DFT results

Calculations on the reaction Si-C + NH3 → Si-NH2 + H-C of one molecule with one Si-C bond in a-SiBCN containing 8 at.% H (Si<sub>28</sub>B<sub>24</sub>N<sub>54</sub>C<sub>8</sub>H<sub>10</sub> cell) (at one 1.77 Å bond picked for a low transition state and for a low product, with the attacked Si bonded to 2 N and 1 C, and the leaving C to 1 B and 2 Si at angles of 110° and 117° to the bond) with PBE0-D3(BJ) on r2SCAN+rVV10 geometries (remark: not checked against measurements; the glass is a bond-switching model; this glass's gap and easiest reactions may be those of defects) yield an initial-state energy (molecule next to the bond) referenced to the free gas and the bare glass of -1.94 eV. Calculations on the reaction Si-O + HF → Si-F + H-O of one molecule with one Si-O bond in organosilicate glass (SiCOH) with CH3/Si = 2/3 (Si<sub>27</sub>C<sub>18</sub>O<sub>45</sub>H<sub>54</sub> model) (for one representative 1.61 Å Si–O bond, attacked Si coordinated by 4 O, leaving O by 2 Si, Si–O–Si angle 145°) with rev-vdW-DF2 on r2SCAN+rVV10 geometries (remark: not checked against measurements; the glass is a bond-switching model) yield an initial-state energy (molecule next to the bond) referenced to the free gas and the bare glass of -0.43 eV. With r2SCAN+rVV10, we obtain for the reaction Si-N + H2S → Si-SH + H-N of one molecule with one Si-N bond in hydrogenated amorphous silicon carbonitride (SiCN:H) with 39% H (modelled as Si36N22C28H54) (at one 1.81 Å bond picked as typical, with the attacked Si bonded to 1 H, 1 N and 2 C, and the leaving N to 3 Si at angles of 109° and 123° to the bond) (remark: not checked against measurements; the glass is a bond-switching model; includes a lasting rearrangement of the glass) an initial-state energy (molecule next to the bond) referenced to the free gas and the bare glass of 0.06 eV. With r2SCAN+rVV10, we obtain for the reaction Si-O + HF → Si-F + H-O of one molecule with one Si-O bond in amorphous SiOₓ with x = 1.5 (modelled as Si44O66) (at one 1.65 Å bond picked for a low transition state, with the attacked Si bonded to 3 O and 1 Si, and the leaving O to 2 Si at an angle of 136° to the bond) (remark: not checked against measurements; the glass is a bond-switching model) an initial-state energy (molecule next to the bond) referenced to the free gas and the bare glass of -0.43 eV. With rev-vdW-DF2 on r2SCAN+rVV10 geometries, we obtain for the reaction Si-Si + NH3 → Si-NH2 + H-Si of one molecule with one Si-Si bond in a-SiC:H with 42 at.% H (modeled as Si<sub>40</sub>C<sub>44</sub>H<sub>60</sub>) (at one 2.39 Å bond picked for a low transition state, with the attacked Si bonded to 2 C and 2 Si, and the leaving Si to 1 H, 2 C and 1 Si at angles of 98°, 116° and 116° to the bond) (remark: not checked against measurements; the glass is a bond-switching model) an initial-state energy (molecule next to the bond) referenced to the free gas and the bare glass of 0.11 eV. Calculations on the reaction Si-O + H2O → Si-OH + H-O of one molecule with one Si-O bond in Al<sub>2</sub>SiO<sub>5</sub> glass (one scissile bond (1.57 Å, chosen for a low TS), attacked Si center bound to 4 O, leaving-group O to 1 Si and 1 Al at 147° to the scissile bond) with rev-vdW-DF2 on r2SCAN+rVV10 geometries (remark: not checked against measurements; a learned potential made the glass; other bonds change too; the search is unsure in glasses with a metal) yield an initial-state energy (molecule next to the bond) referenced to the free gas and the bare glass of -0.90 eV. With PBE0-D3(BJ) on r2SCAN+rVV10 geometries, we obtain for the reaction Si-C + H2O → Si-OH + H-C of one molecule with one Si-C bond in amorphous SiOCN with 11% H (modelled as Si40O40N18C10H14) (at one 1.88 Å bond picked as typical, with the attacked Si bonded to 2 O, 1 N and 1 C, and the leaving C to 2 H and 2 Si at angles of 106°, 106° and 129° to the bond) (remark: not checked against measurements; the glass is a bond-switching model) an initial-state energy (molecule next to the bond) referenced to the free gas and the bare glass of -0.34 eV. Calculations on the reaction Si-O + H2 → Si-H + H-O of one molecule with one Si-O bond in 7 at.% F-doped silica glass (SiOF) modeled as Si<sub>36</sub>F<sub>8</sub>O<sub>68</sub> (for a single 1.62 Å bond selected for its low transition-state energy, attacked Si coordinated by 1 F and 3 O, leaving O by 2 Si, Si–O–Si angle 122°) with r2SCAN+rVV10 (remark: not checked against measurements; the glass is a bond-switching model) yield an initial-state energy (molecule next to the bond) referenced to the free gas and the bare glass of -0.06 eV. With PBE0-D3(BJ) on r2SCAN+rVV10 geometries, we obtain for the reaction Si-N + NH3 → Si-NH2 + H-N of one molecule with one Si-N bond in silicon-rich hydrogenated amorphous silicon nitride (SiN:H) with 13% H (modelled as Si52N56H16) (at one 1.78 Å bond picked for a low transition state, with the attacked Si bonded to 3 N and 1 Si, and the leaving N to 3 Si at angles of 103° and 113° to the bond) (remark: not checked against measurements; the glass is a bond-switching model) an initial-state energy (molecule next to the bond) referenced to the free gas and the bare glass of -0.99 eV. With PBE0-D3(BJ) on r2SCAN+rVV10 geometries, we obtain for the reaction Si-C + NH3 → Si-NH2 + H-C of one molecule with one Si-C bond in organosilicate glass (SiCOH) with 25% of the bridging O atoms replaced by CH<sub>2</sub> (Si<sub>32</sub>C<sub>16</sub>O<sub>48</sub>H<sub>32</sub> supercell) (at one 1.86 Å Si–C linkage selected for a low-energy saddle point, target Si bonded to 2 O and 2 C, leaving C to 2 H and 2 Si, with Si–C–X angles of 105°, 106° and 126°) (remark: not checked against measurements; the glass is a bond-switching model) an initial-state energy (molecule next to the bond) referenced to the free gas and the bare glass of -0.37 eV. Calculations on the reaction Si-O + HCl → Si-Cl + H-O of one molecule with one Si-O bond in amorphous Si-O-C network in which 9% of the atoms are C and none are H (model stoichiometry Si<sub>42</sub>C<sub>10</sub>O<sub>64</sub>) (one site picked for a low-lying TS, d(Si–O) = 1.7 Å, ∠Si–O–Si = 125°, attacked Si bound to 3 O + 1 C, leaving O to 2 Si) with PBE0-D3(BJ) on r2SCAN+rVV10 geometries (remark: not checked against measurements; the glass is a bond-switching model) yield an initial-state energy (molecule next to the bond) referenced to the free gas and the bare glass of -0.49 eV. With r2SCAN on r2SCAN+rVV10 geometries, we obtain for the reaction Si-O + HF → Si-F + H-O of one molecule with one Si-O bond in SiO<sub>2</sub> glass of ordinary density modelled by the bond-switching method (one site picked for a low-lying product, d(Si–O) = 1.64 Å, ∠Si–O–Si = 143°, attacked Si bound to 4 O, leaving O to 2 Si) (remark: not checked against measurements; the glass is a bond-switching model) an initial-state energy (molecule next to the bond) referenced to the free gas and the bare glass of -0.26 eV. With rev-vdW-DF2 on r2SCAN+rVV10 geometries, we obtain for the reaction Si-O + H2O → Si-OH + H-O of one molecule with one Si-O bond in amorphous MgSiO3 (at one 1.62 Å bond picked as typical, with the attacked Si bonded to 4 O, and the leaving O to 1 Si and 2 Mg at angles of 98° and 130° to the bond) (remark: not checked against measurements; a learned potential made the glass; other bonds change too; the search is unsure in glasses with a metal) an initial-state energy (molecule next to the bond) referenced to the free gas and the bare glass of -1.07 eV. With r2SCAN on r2SCAN+rVV10 geometries, we obtain for the reaction La-O + NH3 → La-NH2 + H-O of one molecule with one La-O bond in amorphous LaAlO3 (at one 2.37 Å bond picked for a low product, with the attacked La bonded to 6 O, and the leaving O to 4 La at angles of 96°, 115° and 138° to the bond) (remark: not checked against measurements; a learned potential made the glass; other bonds change too; the search is unsure in glasses with a metal) an initial-state energy (molecule next to the bond) referenced to the free gas and the bare glass of -0.61 eV. With r2SCAN on r2SCAN+rVV10 geometries, we obtain for the reaction Si-O + HBr → Si-Br + H-O of one molecule with one Si-O bond in phosphosilicate glass with one P to eight Si (modelled as Si32P4O74) (at one 1.62 Å bond picked as typical, with the attacked Si bonded to 4 O, and the leaving O to 2 Si at an angle of 148° to the bond) (remark: not checked against measurements; the glass is a bond-switching model) an initial-state energy (molecule next to the bond) referenced to the free gas and the bare glass of 1.30 eV. Calculations on the reaction C=C + HF → C(F)-CH of one molecule with one C=C bond in hydrogenated amorphous carbon (a-C:H) with 36% H (modelled as C96H54) (at one 1.34 Å bond picked for a low transition state, with the attacked C bonded to 3 C, and the double bond's other C to 1 H and 2 C at angles of 116° and 128° to the bond) with r2SCAN+rVV10 (remark: not checked against measurements; the glass is a bond-switching model) yield an initial-state energy (molecule next to the bond) referenced to the free gas and the bare glass of -0.43 eV. Calculations on the reaction Si-O + H2 → Si-H + H-O of one molecule with one Si-O bond in Si<sub>2</sub>N<sub>2</sub>O glass (one site picked for a low-lying TS, d(Si–O) = 1.64 Å, ∠Si–O–Si = 115°, attacked Si bound to 1 O + 3 N, leaving O to 2 Si) with r2SCAN on r2SCAN+rVV10 geometries (remark: not checked against measurements; a learned potential made the glass) yield an initial-state energy (molecule next to the bond) referenced to the free gas and the bare glass of 0.12 eV. With r2SCAN+rVV10, we obtain for the reaction Hf-O + HCl → Hf-Cl + H-O of one molecule with one Hf-O bond in HfSiO<sub>4</sub> glass (one representative bond of length 2.11 Å between the attacked Hf (bound to 6 O) and the departing O (bound to 1 Si and 2 Hf, at 92° and 135° to the bond)) (remark: not checked against measurements; a learned potential made the glass; the search is unsure in glasses with a metal) an initial-state energy (molecule next to the bond) referenced to the free gas and the bare glass of 0.95 eV. With rev-vdW-DF2 on r2SCAN+rVV10 geometries, we obtain for the reaction Si-O + HF → Si-F + H-O of one molecule with one Si-O bond in B/P co-doped amorphous silica (3 B and 2 P per 14 Si, Si<sub>28</sub>B<sub>6</sub>P<sub>4</sub>O<sub>75</sub> supercell) (local geometry of one site selected for a low transition state: Si–O 1.63 Å, Si–O–Si 126°, 4 O nearest neighbours at the attacked Si, 2 Si at the leaving O) (remark: not checked against measurements; the glass is a bond-switching model) an initial-state energy (molecule next to the bond) referenced to the free gas and the bare glass of -0.18 eV. With PBE0-D3(BJ) on r2SCAN+rVV10 geometries, we obtain for the reaction Si-H + HF → Si-F + H2 of one molecule with one Si-H bond in hydrogenated amorphous silicon carbonitride (a-SiCN:H, 21 at.% H, Si<sub>46</sub>N<sub>32</sub>C<sub>26</sub>H<sub>28</sub> cell) (at one 1.49 Å bond picked as typical, with the attacked Si bonded to H at 1.49, N at 1.80, C at 1.88 and C at 1.96 Å, and the leaving H to 1 Si) (remark: not checked against measurements; the glass is a bond-switching model; this glass's gap and easiest reactions may be those of defects) an initial-state energy (molecule next to the bond) referenced to the free gas and the bare glass of -0.50 eV. Calculations on the reaction Si-O + NH3 → Si-NH2 + H-O of one molecule with one Si-O bond in amorphous Si<sub>40</sub>O<sub>70</sub> cell representing SiOₓ at x = 1.75 (for one representative 1.61 Å Si–O bond, attacked Si coordinated by 4 O, leaving O by 2 Si, Si–O–Si angle 142°) with r2SCAN on r2SCAN+rVV10 geometries (remark: not checked against measurements; the glass is a bond-switching model; other bonds change too) yield an initial-state energy (molecule next to the bond) referenced to the free gas and the bare glass of -0.29 eV. With r2SCAN+rVV10, we obtain for the reaction Si-O + HCl → Si-Cl + H-O of one molecule with one Si-O bond in organosilicate glass (SiCOH) with one methyl group to each Si (modelled as Si22C22O33H66) (at one 1.65 Å bond picked for a low product, with the attacked Si bonded to 3 O and 1 C, and the leaving O to 2 Si at an angle of 128° to the bond) (remark: not checked against measurements; the glass is a bond-switching model) an initial-state energy (molecule next to the bond) referenced to the free gas and the bare glass of -0.24 eV. Calculations on the reaction Si-O + HF → Si-F + H-O of one molecule with one Si-O bond in carbon-doped oxide (SiCOH) with one CH3 for every three Si (amorphous Si<sub>30</sub>C<sub>10</sub>O<sub>55</sub>H<sub>30</sub> model) (one site picked for a low-lying TS, d(Si–O) = 1.64 Å, ∠Si–O–Si = 124°, attacked Si bound to 3 O + 1 C, leaving O to 2 Si) with r2SCAN on r2SCAN+rVV10 geometries (remark: not checked against measurements; the glass is a bond-switching model) yield an initial-state energy (molecule next to the bond) referenced to the free gas and the bare glass of -0.32 eV. Calculations on the reaction Si-H + HF → Si-F + H2 of one molecule with one Si-H bond in hydrogenated amorphous silicon, with 10% H (modelled as H12Si108) (at one 1.49 Å bond picked for a low transition state, with the attacked Si bonded to H at 1.49, H at 1.49, Si at 2.30 and Si at 2.30 Å, and the leaving H to Si at 1.49 Å, the 1st of 2 such) with PBE0-D3(BJ) on r2SCAN+rVV10 geometries (remark: not checked against measurements; a learned potential made the glass; some cells of the glass have a lower form) yield an initial-state energy (molecule next to the bond) referenced to the free gas and the bare glass of -0.33 eV. With PBE0-D3(BJ) on r2SCAN+rVV10 geometries, we obtain for the reaction Si-O + HF → Si-F + H-O of one molecule with one Si-O bond in Si<sub>30</sub>B<sub>8</sub>O<sub>72</sub> glass (a borosilicate with cation ratio B:Si = 4:15) (local geometry of one site selected for a low transition state: Si–O 1.63 Å, Si–O–Si 133°, 4 O nearest neighbours at the attacked Si, 2 Si at the leaving O) (remark: not checked against measurements; the glass is a bond-switching model) an initial-state energy (molecule next to the bond) referenced to the free gas and the bare glass of -0.45 eV. Calculations on the reaction Si-N + H2O → Si-OH + H-N of one molecule with one Si-N bond in hydrogenated amorphous silicon nitride (a-SiN:H, 20 at.% H, Si<sub>44</sub>N<sub>62</sub>H<sub>26</sub> supercell) (one representative bond, d(Si–N) = 1.8 Å, forming ∠Si–N–Si = 113° and 140°, attacked Si bound to 4 N, leaving N to 3 Si) with rev-vdW-DF2 on r2SCAN+rVV10 geometries (remark: not checked against measurements; the glass is a bond-switching model; includes a lasting rearrangement of the glass) yield an initial-state energy (molecule next to the bond) referenced to the free gas and the bare glass of -0.23 eV. Calculations on the reaction Hf-O + H2O → Hf-OH + H-O of one molecule with one Hf-O bond in Hf<sub>2</sub>Si<sub>2</sub>O<sub>5</sub>N<sub>2</sub> glass (at one 1.89 Å bond picked as typical, with the attacked Hf bonded to 3 O and 2 N, and the leaving O to 1 Si and 1 Hf at an angle of 157° to the bond) with PBE0-D3(BJ) on r2SCAN+rVV10 geometries (remark: not checked against measurements; a learned potential made the glass; the search is unsure in glasses with a metal) yield an initial-state energy (molecule next to the bond) referenced to the free gas and the bare glass of -0.39 eV. Calculations on the reaction Si-O + H2O → Si-OH + H-O of one molecule with one Si-O bond in Na<sub>2</sub>Si<sub>2</sub>O<sub>5</sub> glass (attack on Si with 4 O ligands, at one bond of length 1.57 Å selected for a low TS, leaving O attached to 1 Si and 3 Na at 119°, 119° and 120° relative to the bond) with r2SCAN+rVV10 (remark: not checked against measurements; a learned potential made the glass; other bonds change too; the search is unsure in glasses with a metal) yield an initial-state energy (molecule next to the bond) referenced to the free gas and the bare glass of -1.17 eV. With rev-vdW-DF2 on r2SCAN+rVV10 geometries, we obtain for the reaction Ge-O + H2 → Ge-H + H-O of one molecule with one Ge-O bond in amorphous GeO2 (at one 1.75 Å bond picked as typical, with the attacked Ge bonded to 4 O, and the leaving O to 2 Ge at an angle of 132° to the bond) (remark: not checked against measurements; a learned potential made the glass) an initial-state energy (molecule next to the bond) referenced to the free gas and the bare glass of -0.09 eV.